formula; case; theory; result
monoclinic (P21/c) HfO2 with Al on 3.12% of the cation sites and P on 3.12% of the cation sites; stress-free, one quasi-random Hf30AlPO64 cell; r²SCAN+rVV10; "mean Z* of Al 3.45 e; mean Z* of Hf 5.12 e; mean Z* of P 4.15 e; mean Z* of O -2.52 e"
wurtzite Al0.67Sc0.33N with As on 8.33% of the anion sites; stress-free, one quasi-random Al32Sc16N44As4 cell; r²SCAN+rVV10; "mean Z*⊥(Al), perpendicular to c 2.68 e; mean Z*zz of Al (z ∥ c) 2.69 e; mean Z*⊥(Sc), perpendicular to c 3.07 e; mean Z*zz of Sc (z ∥ c) 3.50 e; mean Z*⊥(N), perpendicular to c -2.88 e; mean Z*zz of N (z ∥ c) -2.97 e"